DFT results

r2SCAN predicts that an In atom (bonded to 4 O; 3.45 Å from the defect) at interstitial H (charge +1; as a hydroxyl; nearest metals Zn at 2.4 Å, Zn at 2.4 Å, Ga at 2.7 Å, In at 2.9 Å and Zn at 3.4 Å) in InGaZnO<sub>4</sub> in a low-density amorphous state at 4.75 g/cm³ (remark: such values missed their lab check, which had only other elements; a learned potential made the glass) has a quadrupole coupling C_Q of ¹¹⁵In of 156 MHz and a field-gradient asymmetry η of 0.57.